chalcopyrite GaCuS2 was studied in HSE06+D3, where its computed bandgap equals 2.34 eV. In the lab, it shows a band gap of 2.43 eV.
Y2MgTe4 (Fd-3m) was studied in r²SCAN+rVV10, where its computed bandgap equals 1.01 eV.
K2NiF4-type MgRb2F4 was studied in HSE, where its computed bandgap equals 8.74 eV.
Within r²SCAN, Mo3CsS3 (P63/m, hexagonal) is found to have a computed bandgap of 0.00 eV.
SbSe2 (C2/m, monoclinic) was studied in HSE06+D3, where its computed bandgap equals 0.98 eV.
Within HSE, Ag3SbSe2S2 (C2) is found to have a computed bandgap of 1.07 eV.
Ca2Cs3I2Cl5 (I4/mmm, tetragonal) was studied in DD-r²SCANH with spin-orbit coupling, where its computed bandgap equals 6.85 eV.
NbLiCs2O4 (Cmc21, orthorhombic) was studied in HSE, where its computed bandgap equals 5.81 eV.
Within HSE, Sr2MnSn2O8 (C2/m) is found to have a computed bandgap of 4.27 eV.
Within HSE, Sb2AsS2 (C2/m, monoclinic) is found to have a computed bandgap of 0.64 eV.
Sc24Al40O95S (P1) was studied in HSE, where its computed bandgap equals 4.80 eV.
Ta3SeI7 (P63mc, hexagonal) was studied in HSE, where its computed bandgap equals 1.25 eV.
Ga4AsSe3 (I4/mmm, tetragonal) was studied in r²SCAN+rVV10, where its computed bandgap equals 0.00 eV.
Within r²SCANh, Sn8Ti16O47Te (Cm, monoclinic) is found to have a computed bandgap of 1.42 eV.
Within r²SCAN, ordered Cd0.0625Zn0.9375GeP2 (I-4, tetragonal) is found to have a computed bandgap of 1.44 eV.
TmSrF5 (C2/c, monoclinic) was studied in r²SCAN (remark: 4f levels left out), where its computed bandgap equals 8.19 eV.